Calculated properties

| Crystal | Space group | Functional | Result |
|---|---|---|---|
| tetragonal LaPt₃As | P4/nmm | r2SCAN | unscreened plasma energy of free electrons 3.72 eV; least unscreened plasma energy over polarisations 3.48 eV; lowest plasmon 12.79 eV; sunlight absorbed by an opaque piece 44 %; daylight through a 10 nm film 26 %; width of hyperbolic range 0.00 eV |
| cubic U₃Ni₃Sn₄ | I4̄3d | r2SCAN | field gradient Vzz (Ni) -1.10 ×10²¹ V/m²; field gradient's asymmetry (Ni) 0.84; quadrupole coupling size (Ni) 4.29 MHz; highest NQR line (Ni) 2.39 MHz; field gradient Vzz (Sn) 6.19 ×10²¹ V/m²; field gradient's asymmetry (Sn) 0.16 |
| trigonal BaAg₂Se₂ | P3̄m1 | r²SCAN+rVV10 | energy of formation -1.03 eV/atom |
| rhombohedral ScHf₄C₃N₂ | R3̄m | r2SCAN | mean Bader basin volume (Sc) 8.9 Å³; mean Bader basin volume (Hf) 11.0 Å³; mean Bader basin volume (C) 13.6 Å³; mean Bader basin volume (N) 13.7 Å³ |
| Mg2Al4Si5O18 | Cccm | r2SCAN | mean electron mass 0.51 m_e |
| cubic KEuMnH₆ | F4̄3m | r2SCAN | net moment 0.56 μB/atom |
| PuRh3C | Pm-3m | r2SCAN | mean Bader charge (Pu) 1.40 e; mean Bader charge (Rh) -0.20 e; mean Bader charge (C) -0.80 e |
| orthorhombic BaCaMgSbAs | Cmc2₁ | r²SCAN+rVV10 | electrons per atom (filled shells, As 4s) 1.8; band centre from the valence band top (filled shells, As 4s) -9.87 eV; electrons per atom (filled shells, As 4p) 5.0; band centre from the valence band top (filled shells, As 4p) -1.74 eV |